First-principles data

We ran DFT-PBE on monoclinic Sc₃InGa₂N₆ (C2/m, No. 12) and found that its ρ is 5.804 g/cc, its average nearest-neighbor distance is 2.169 angstrom, its cell length a is 10.06 angstrom, its lattice parameter b is 4.478 angstrom, its c is 6.351 angstrom and its lattice angle β of the conventional cell is 108.8 °. We ran DFT-PBEsol on tetragonal SnSiO₄ (I4₁md, No. 109) and found that its ρ is 5.811 g/cc, its average nearest-neighbor distance is 1.813 angstrom, its cell length a is 6.381 angstrom, its c is 5.916 angstrom and its mean separation ⟨d⟩ between silicon and its 6 closest neighbors is 1.843 angstrom. When Hf3Mo2WN6 (P-62m) is calculated with DFT-r2SCAN, the ρ is 12.79 g/cc, the average nearest-neighbor distance is 2.176 angstrom, the cell length a is 5.144 angstrom, the c is 5.639 angstrom, the mean separation ⟨d⟩ between tungsten and its 6 closest neighbors is 2.133 angstrom and the mean separation ⟨d⟩ between molybdenum and its 6 closest neighbors is 2.171 angstrom. When monoclinic Ta₂ZrPtSe₈ (C2, No. 5) is calculated with PBE+D3(BJ), the ρ is 8.125 g/cc, the average nearest-neighbor distance is 2.562 angstrom, the cell length a is 11.98 angstrom, the lattice parameter b is 7.109 angstrom, the c is 6.145 angstrom and the lattice angle β of the conventional cell is 90.08 °.